r2SCAN+rVV10 run on isolated Cr atom on free-standing monolayer 1H-MoS2 with one ring bounded by three vacant S columns, where it lands finished: q_Bader(Cr) = 0.61 e, local magnetic moment on the Cr atom from Hirshfeld partitioning = 3.69 Bohr magnetons, net spin moment = 2 Bohr magnetons, shortest Cr-Mo distance = 2.63 angstrom
rev-vdW-DF2 run on one Cr atom on free-standing pristine monolayer 1H-TaS2, where it lands finished: q_Bader(Cr) = 0.90 e, shortest Cr-S distance = 2.18 angstrom, shortest Cr-Ta distance = 2.89 angstrom
r2SCAN+rVV10 run on one Cr atom adsorbed on free-standing monolayer graphene with a pentagon-heptagon grain boundary of tilt angle 21.8°, where it lands finished: q_Bader(Cr) = 0.97 e, local magnetic moment on the Cr atom from Hirshfeld partitioning = 4.27 Bohr magnetons, net spin moment = 4 Bohr magnetons, shortest Cr-C distance = 2.29 angstrom
r2SCAN+rVV10 run on one Cr atom on free-standing monolayer h-BN with a single N vacancy, where it lands from above finished: q_Bader(Cr) = 0.52 e, local magnetic moment on the Cr atom from Hirshfeld partitioning = 2.78 Bohr magnetons, net spin moment = 3 Bohr magnetons, shortest Cr-B distance = 2.03 angstrom
DFT-r2SCAN run on scandium trialuminide [Pm-3m], Cr substituting for Al at the (111) coherent twin boundary finished: Bader charge on Cr at the site closest to the fault plane = -0.21 e, shortest interatomic distance from Cr at the site adjacent to the fault plane (closest site) = 2.776 angstrom, Bader charge on Cr in the bulk-like region far from the fault = -0.16 e, Cr nearest-neighbour distance far from the fault plane = 2.84 angstrom, relaxation volume at a bulk-like site far from the fault plane = 2.2 Å^3
r2SCAN+rVV10 run on lone chromium atom on a free-standing one-layer 1T-HfS2 membrane with one missing S atom in the top face, where it lands from above finished: q_Bader(Cr) = 0.34 e, local magnetic moment on the Cr atom from Hirshfeld partitioning = 4.35 Bohr magnetons, net spin moment = 4 Bohr magnetons, shortest Cr-S distance = 2.52 angstrom, shortest Cr-Hf distance = 2.91 angstrom
r2SCAN+rVV10 run on single Cr atom on suspended single-layer 1H-MoTe2 with one V_Te in the top face, where it lands from above finished: q_Bader(Cr) = 0.55 e, local magnetic moment on the Cr atom from Hirshfeld partitioning = 4.07 Bohr magnetons, net spin moment = 4 Bohr magnetons, shortest Cr-Mo distance = 2.69 angstrom
r2SCAN+rVV10 run on one Cr atom on free-standing monolayer 1T-HfSe2 with two Se vacancies, one in each face and as close as they can be, where it lands finished: q_Bader(Cr) = 0.13 e, shortest Cr-Se distance = 2.54 angstrom, shortest Cr-Hf distance = 2.83 angstrom